Computed values

r2SCAN predicts that tetragonal Sc4AsTe3 in I4/mmm has an electrons per atom (filled shells, Te 5s) of 1.7, a band centre from the Fermi level (filled shells, Te 5s) of -12.87 eV, an electrons per atom (filled shells, Te 5p) of 4.7 and a band centre from the Fermi level (filled shells, Te 5p) of -4.52 eV.

r²SCAN+U predicts that rhombohedral MnBi2CaO6 in R3 has a hole mass (in the ab plane) of 8.8 m_e and a hole mass (along c) of 4.0 m_e.

r²SCAN+rVV10 gives monoclinic PaGa2KBr8 in P2/m an energy above hull of 120 meV/atom, a cohesive energy of 3.40 eV/atom, a density of 3.94 g/cm³ and a formation energy with spin-orbit coupling of -1.263 eV/atom.

HSE06 predicts that NaAt in Fm-3m has a computed band gap of 3.41 eV.